O vacancy with 2 added F atoms near the amorphous Al$_{2}$O$_{3}$/amorphous In$_{3}$GaZn$_{2}$O$_{8}$ interface (0.4 Å deep in a-Al$_{2}$O$_{3}$, measured from interface 1) was studied in HSE06 (remark: one site in one model; a lower structure may be missing; not checked against measurements), where its dissociation energy into 2 separate interstitial F atoms 4.8 Å into amorphous Al$_{2}$O$_{3}$ (positive if bound), Fermi level at the valence band maximum of amorphous In$_{3}$GaZn$_{2}$O$_{8}$ equals 1.08 eV, its E$_{B}$ (bound if positive) relative to 2 separate interstitial F atoms at 4.8 Å in a-Al$_{2}$O$_{3}$, for E$_{F}$ = E$_{midgap}$(a-In$_{3}$GaZn$_{2}$O$_{8}$) equals 1.08 eV and its E$_{B}$ (bound if positive) relative to 2 separate interstitial F atoms at 4.8 Å in a-Al$_{2}$O$_{3}$, for E$_{F}$ = E$_{CBM}$(a-In$_{3}$GaZn$_{2}$O$_{8}$) equals 1.08 eV.